Computed values

Task: estimate the r2SCAN result for interstitial oxygen complexed with titanium on the hafnium site in monoclinic hafnium dioxide (charge 0, on the O site with 3 Hf at 2.04 to 2.14 Å) (remark: such values missed their lab check, which had only other elements; the frozen core may make Hf's shifts 10 to 20% too large).
Answer: initial-state Hf 4f binding-energy shift from the perfect crystal (one atom 2.5 Å from the defect's centre) 0.29 eV, initial-state Hf 4f binding-energy shift from the perfect crystal (one atom 2.6 Å from the defect's centre) 0.13 eV, initial-state Hf 4f binding-energy shift from the perfect crystal (one atom 4.0 Å from the defect's centre) 0.17 eV and initial-state Hf 4f binding-energy shift from the perfect crystal (one atom 4.1 Å from the defect's centre) 0.04 eV